Calculations on Rb2NiAuBr6 (space group I4/mmm) with r2SCAN+U+rVV10 yield an average QTAIM atomic volume of Rb of 29.1 Å³, an average QTAIM atomic volume of Ni of 11.4 Å³, an average QTAIM atomic volume of Au of 20.4 Å³ and an average QTAIM atomic volume of Br of 34.2 Å³.
Calculations on CsTmMo$_2$O$_8$ (space group P-3m1) with r2SCAN meta-GGA yield an average QTAIM atomic volume of Cs of 36.5 Å³, an average QTAIM atomic volume of Tm of 12.5 Å³, an average QTAIM atomic volume of Mo of 11.6 Å³ and an average QTAIM atomic volume of O of 19.6 Å³.
Calculations on Ag5GeTe6 (space group C2/m) with r2SCAN+rVV10 yield an average QTAIM atomic volume of Ag of 19.6 Å³, an average QTAIM atomic volume of Ge of 18.2 Å³ and an average QTAIM atomic volume of Te of 29.6 Å³.
Calculations on C$_{14}$H$_{13}$BrF$_4$N$_2$O (space group P-1) with r2SCAN+rVV10 yield an average QTAIM atomic volume of C of 8.7 Å³, an average QTAIM atomic volume of H of 6.0 Å³, an average QTAIM atomic volume of O of 16.7 Å³, an average QTAIM atomic volume of N of 14.2 Å³, an average QTAIM atomic volume of Br of 33.8 Å³ and an average QTAIM atomic volume of F of 15.1 Å³.
With r2SCAN meta-GGA, we obtain for EuMgZn (space group P-62m) an average QTAIM atomic volume of Eu of 24.0 Å³, an average QTAIM atomic volume of Mg of 12.6 Å³ and an average QTAIM atomic volume of Zn of 39.2 Å³.
With r2SCAN meta-GGA, we obtain for NaCeRhH$_6$ (space group F-43m) an average QTAIM atomic volume of Na of 8.8 Å³, an average QTAIM atomic volume of Ce of 20.6 Å³, an average QTAIM atomic volume of Rh of 16.9 Å³ and an average QTAIM atomic volume of H of 8.3 Å³.
With r2SCAN meta-GGA, we obtain for BaAu$_4$ (space group I4/mmm) an average QTAIM atomic volume of Ba of 26.1 Å³ and an average QTAIM atomic volume of Au of 24.1 Å³.
Calculations on Rb3La2UTe6 (space group C2/m) with r2SCAN+rVV10 yield an average QTAIM atomic volume of Rb of 30.1 Å³, an average QTAIM atomic volume of La of 24.0 Å³, an average QTAIM atomic volume of U of 25.0 Å³ and an average QTAIM atomic volume of Te of 52.8 Å³.
Calculations on La$_6$RuAu$_2$ (space group P2$_1$/c) with r2SCAN meta-GGA yield an average QTAIM atomic volume of La of 30.7 Å³, an average QTAIM atomic volume of Ru of 29.2 Å³ and an average QTAIM atomic volume of Au of 38.6 Å³.
Calculations on Mg$_2$MnPt$_3$ (space group Cmmm) with r2SCAN meta-GGA yield an average QTAIM atomic volume of Mg of 5.1 Å³, an average QTAIM atomic volume of Mn of 10.5 Å³ and an average QTAIM atomic volume of Pt of 23.6 Å³.
With r2SCAN meta-GGA, we obtain for La$_8$Rh$_5$Ag (space group I-4) an average QTAIM atomic volume of La of 24.0 Å³, an average QTAIM atomic volume of Rh of 30.2 Å³ and an average QTAIM atomic volume of Ag of 30.7 Å³.
With r2SCAN meta-GGA, we obtain for CeRuSn (space group C2/m) an average QTAIM atomic volume of Ce of 21.4 Å³, an average QTAIM atomic volume of Ru of 21.7 Å³ and an average QTAIM atomic volume of Sn of 25.5 Å³.
With r2SCAN meta-GGA, we obtain for CoMn$_2$Te$_4$ (space group Fd-3m) an average QTAIM atomic volume of Co of 16.1 Å³, an average QTAIM atomic volume of Mn of 12.9 Å³ and an average QTAIM atomic volume of Te of 34.8 Å³.
With r2SCAN meta-GGA, we obtain for ScFe$_{10}$Si$_2$ (space group Immm) an average QTAIM atomic volume of Sc of 10.8 Å³, an average QTAIM atomic volume of Fe of 12.2 Å³ and an average QTAIM atomic volume of Si of 14.7 Å³.
With r2SCAN meta-GGA, we obtain for YZnGe (space group P-6m2) an average QTAIM atomic volume of Y of 16.6 Å³, an average QTAIM atomic volume of Zn of 18.9 Å³ and an average QTAIM atomic volume of Ge of 25.2 Å³.
Calculations on SrAu$_3$Zn$_2$ (space group Cmcm) with r2SCAN meta-GGA yield an average QTAIM atomic volume of Sr of 20.4 Å³, an average QTAIM atomic volume of Au of 25.6 Å³ and an average QTAIM atomic volume of Zn of 13.9 Å³.